{"compound": "orthorhombic Nb₅Cr", "space_group": "Cmmm", "system": "(010) in-plane biaxial strain of -1.2%", "method": "PBEsol", "lowest optical phonon at the zone centre (negative if imaginary) [cm⁻¹]": 122.9}
{"compound": "tetragonal ZrMo₅", "space_group": "P4/mmm", "method": "r2SCAN", "lowest optical phonon at the zone centre (negative if imaginary) [cm⁻¹]": 90.63}
{"compound": "orthorhombic Zr₃Mo", "space_group": "Immm", "method": "EAM (force field)", "lowest optical phonon at the zone centre (negative if imaginary) [cm⁻¹]": -68.88}
{"compound": "tetragonal AgGaGeO₄", "space_group": "I-4", "method": "MACE-MPA-0 (machine-learned potential)", "lowest optical phonon at the zone centre (negative if imaginary) [cm⁻¹]": 51.15}